compound  case  method  remark  result
interstitial O near the interface of amorphous Al2O3 on monolayer MoS2  0.4 Å into the monolayer MoS2 from interface 1, bonded to 1 S at charge 0, bonded to 2 Al + 1 H at charge -2  HSE06+D3(BJ)  one site in one model; the defect moves or rebonds away from this site; its depth differs with its charge; this method missed its lab check  A_iso(17O) of the atom with the highest spin population, q = -1 -49.4 MHz
oxygen interstitial near the interface between orthorhombic Hf0.5Zr0.5O2(100) and amorphous Al2O3  2.4 Å into the amorphous Al2O3 from interface 1, bonded to 4 Al at charge 0, bonded to 3 Al at charge -2  hybrid DFT (HSE06)  one site in one model; this method missed its lab check  A_iso(17O) of the atom with the highest spin population, q = -1 -49.6 MHz
near-interface In vacancy with 2 incorporated H atoms in an amorphous Al2O3/bixbyite In2O3(001) stack  3.7 Å into the bixbyite In2O3 from interface 1  hybrid DFT (HSE06)  one site in one model; this method missed its lab check  A_iso(17O) of the atom with the highest spin population, q = +1 -24.2 MHz
interstitial O near the monoclinic HfO2(001)/amorphous SiO2 interface  2.1 Å into the monoclinic HfO2 from interface 1, bonded to 1 O at charge +2, bonded to 1 Hf + 2 Si at charge -2  hybrid DFT (HSE06)  one site in one model; its depth differs with its charge; this method missed its lab check  A_iso(17O) of the atom with the highest spin population, q = +1 -45.5 MHz